First-principles data

According to r²SCAN, Sn substituting for Ti in TiSi2 (space group P3212) (1 in 9) has a substitution energy of 4.39 eV.
At the HSE level, W substituting for La (site 1 of 2) in cubic La2O3 (space group Ia-3) (1 in 16) (remark: doubtful: it includes the strain energy of another functional's geometry) shows a substitution energy of 6.95 eV.